According to DFT (r2SCAN), lanthanum manganese iridium phosphide (La2MnIr3P4) (P-4m2) has an incompressibility of 153 GPa. At the r²SCAN+U level, cesium lithium cerium bromide (CsLi2CeBr6) (R-3) shows an average Bader charge of Cs of 0.89 e, an average Bader charge of Li of 0.92 e, an average Bader charge of Ce of 2.00 e and an average Bader charge of Br of -0.79 e. At the DFT (r2SCAN) level, Ba3Sr6Mg intermetallic (P2_1/m) shows an electronic density of states at the Fermi level N(E_F) of 0.71 per eV per atom. At the DFT (r2SCAN) level, EuKSiS4 (P2_1/m) shows an electronic density of states at the Fermi level N(E_F) of 0.63 per eV per atom.